crystal  symmetry  case  theory  remark  net moment [μB/atom]
CrZrNbN3  #107  -  WC  not the ground state  0.4
VTi3O8  #115  +1.6% uniaxial strain parallel to [001]  DFT-PBE  -  0.1
CrFeF5  #2  -  PBE+U  -  0.0
Nd2PdO4  I4/mmm  -  DFT-HSE06  -  0.9